r2SCAN with spin–orbit coupling gives K3Au5Pb (space group No. 74) (at the r2SCAN equilibrium geometry, lattice constants ordered a < c < b) a ballistic conductance per unit area across the (001) plane of 0.102 ×10¹⁵ S/m², a ballistic conductance per unit area across the (100) plane of 0.195 ×10¹⁵ S/m², a ballistic conductance per unit area across the (010) plane of 0.0860 ×10¹⁵ S/m², a ballistic conductance per unit area across the (110) plane of 0.191 ×10¹⁵ S/m², a ballistic conductance per unit area across the (101) plane of 0.176 ×10¹⁵ S/m² and a ballistic conductance per unit area across the (011) plane of 0.101 ×10¹⁵ S/m².
scalar-relativistic r2SCAN gives an isolated pair of neutral Sc and Cs atoms (lowest electronic state found, classical scattering by the repulsive part of the potential, Sc striking Cs at rest, by laboratory energy) (remark: not checked against measurements) a nuclear stopping power per unit atomic number density at 134 eV of 256 eV Å², a nuclear stopping power per unit atomic number density at 401 eV of 454 eV Å², a nuclear stopping power per unit atomic number density at 1338 eV of 754 eV Å² and a nuclear stopping power per unit atomic number density at 4015 eV of 1140 eV Å².
r2SCAN predicts that tetragonal Hf0.5Zr0.5O2:Ti (P42/nmc, Ti at 6.25% of cations) (σ = 0, single SQS configuration, Hf15Zr15Ti2O64) (remark: the same calculation in r2SCAN+rVV10 missed its lab check; the tetragonal cell is distorted, and is tetragonal only on average; the cell is held, and may deform if free; functionals disagree widely) has an εr^S (static, mean) of 39.8, an ε_min^S (static, smallest principal value) of 17.9, a middle principal static relative permittivity at fixed strain of 47.0 and an ε_max^S (static, largest principal value) of 54.7.
rev-vdW-DF2 gives the reaction CH3CHC(O)CHCCHC* + O* → CH2CHC(O)CHCCHC* + OH* on Ru(0001) a carbon-hydrogen distance in the activated complex (bond being broken) of 1.42 angstrom, a r(H···O) of the newly forming bond in the transition structure of 1.27 angstrom, an imaginary frequency of the transition state (magnitude, rigid slab) of 1435 cm-1, a net Bader charge of the adsorbate at the transition state of -1.99 e and a ΔE_ZPE‡ for the forward reaction of -0.15 eV.
CCSD(T)//ωB97X-D3(BJ) predicts that the gas-phase dissociation BMeEt → BMe + C2H5 (remark: not checked against measurements) has a bond dissociation energy at 0 K of 2.92 eV.
B3LYP-D4/C-PCM predicts that the second transition state in the aqueous oxidation of the Ge-H bond of Ge(GeH3)2F-H (a cluster model of germanium) by H2O2 (3 further explicit waters, etchant at 1 mol/L, multistep oxidation; at this point: H-O forms, Ge-H breaks and O-O breaks) has a Ge–H distance to the leaving group of 1.618 angstrom and an unsigned wavenumber of the imaginary mode of 736 cm-1.
HSE06+rVV10 on r2SCAN+rVV10 geometries predicts that one Ti atom on suspended single-layer 1H-WSe2 with a vacancy cluster of one W plus its six nearest-neighbour Se atoms (adsorption site, 74-atom periodic sheet) has an E_HOMO vs. vacuum level on the side with the atom of -5.57 eV and a LUMO level, with the atom-side vacuum level as zero of -5.14 eV.
rev-vdW-DF2 predicts that the reaction IrCp(CO)* → Ir(Cp)* + CO* on Al/Ir-terminated IrAl(110) has an iridium-carbon distance in the activated complex (bond being broken) of 2.65 angstrom, an imaginary frequency of the transition state (magnitude, rigid slab) of 65 cm-1, a net Bader charge of the adsorbate at the transition state of -0.93 e and a ΔE_ZPE‡ for the forward reaction of 0.00 eV.
HSE06-D3(BJ) on r2SCAN+rVV10 geometries gives a bilayer of α-In2Se3 (fourfold side up) on α-In2Se3 (fourfold side down) in AbBcA AcBbA stacking (under a vertical pressure of 4 GPa, sites lettered from the bottom, anions in capitals) (remark: not checked against measurements; a layer's own planes slip at some shifts, so it may keep its form only by symmetry; sensitive to the layer spacing, which this method didn't relax) an energy (enthalpy) relative to AbBcA BaCcB stacking of 447.77 meV per unit cell.
LAK ΔSCF on r2SCAN geometries predicts that the O atom (of those within 4 Å) whose 1s level changes most at an O vacancy (charge +2) in amorphous 5:1:6 indium-gallium-zinc oxide (remark: not checked against measurements; a learned potential made the glass; without the cell's charged background, about 0.2 eV higher per unit of positive charge; some sites aren't minima in HSE06; some sites include a lasting rearrangement of the glass) has an average O 1s chemical shift from the mean oxygen binding energy in the defect-free film (16 sites) of 0.28 eV, an O 1s BE shift vs. the defect-free film's O mean (lowest of 16 sites) of -0.91 eV and a highest O 1s core-level shift among 16 sites, relative to the mean O 1s binding energy of the defect-free film of 1.35 eV.
r2SCAN+rVV10 gives N_2O≡Si dangling bond near the Si(001)/Si4O5N2 interface (1.9 Å into the amorphous Si4O5N2 from interface 1, total charge 0, reaction: Si-H + H′2 → Si-H′ + HH′) (remark: one path at one site in one model; not checked against measurements) an energy of the initial state with respect to a lone neutral passivated site and a free H2 molecule of -0.13 eV, an energy at the top of the reaction barrier, taking the isolated uncharged passivated site plus H2 in vacuum as zero of 2.61 eV and a relative energy of the final state (zero = neutral passivated site alone + H2 gas) of -0.13 eV.
r2SCAN+rVV10 with HSE06 band edges gives a C interstitial defect in rhombohedral Bi2Te3 (space group No. 166) (remark: a lower state may be missing; spin-orbit coupling matters here, and is left out; this method missed its lab check) a (-2/+2) transition level above the valence band of 0.37 eV and a (-2/+2) transition level below the conduction band of 0.48 eV.
rev-vdW-DF2 gives Ni(CH3CH(CH3)NCHCNCH(CH3)CH3)(iPr-dad) adsorbed on Si-terminated NiSi2(111) (iPr-dad: 1,4-diisopropyl-1,4-diazabutadiene) (remark: this method missed its lab check) a formation energy referenced to solid Ni and gas-phase CH4, NH3 and H2 of 12.63 eV.
HSE06 predicts that an N vacancy with added S near the interface of SiO2 on Si3N4 (1.1 Å into the a-SiO2 from interface 1) (remark: one site in one model; this method missed its lab check) has an isotropic hyperfine coupling constant A_iso of the 29Si nucleus with the most spin density, charge state 0 of -964.6 MHz.
PBEsol on rescaled r2SCAN geometries gives a free-standing (100) slab, 0.66 nm thick, of CoSi (space group No. 198) (12 atomic planes, top and bottom both Co/Si-terminated, each 0.87 Å from the next Co/Si layer inward as cut, ordered overlayer of 5.2 N adatoms per nm² on the upper surface) (remark: functionals differ widely on its moments) a N(EF) per atom of the conductor of 0.796 states/(eV atom).
DD-r2SCAN gives interstitial W in wurtzite GaN (space group P63mc) (net spin 1 μB at charge +3 and 2 μB at charge +2, in a metastable form at charge +2) (remark: such barriers missed their lab check, and real ones can be far lower) a Marcus barrier for electron capture in charge state +3 of 0.20 eV and a Marcus-theory energy barrier to hole capture, initial charge +2 of 0.86 eV.